compound	symmetry	system	functional	remark	result
LiTeF6	Fm-3m	on the lattice of AgTeF6	DFT-PBEsol	-	density of states within about 0.2 eV of the Fermi level 0.522 states/eV per atom
Zr7NbPd2	Amm2	-	DFT-r2SCAN	-	density of states within about 0.4 eV of the Fermi level 1.093 states/eV per atom; highest zone-centre vibration of the computed cell 215.3 cm⁻¹
triclinic In<sub>2</sub>GaAlSb<sub>3</sub>As	P1	+2% biaxial (001) strain at constant perpendicular cell length	DFT-PBEsol	without LO-TO splitting	highest zone-center phonon frequency 306 cm⁻¹
monoclinic AgHgAlTe<sub>3</sub>	Cm	-	TM	-	mean electron effective mass 0.07 electron masses